When SrCuPb in #194 (constrained to the SrCuGe lattice) is calculated with rev-vdW-DF2, the density of states N(E) averaged over approximately EF ± 0.2 eV is 0.593 states/eV per atom.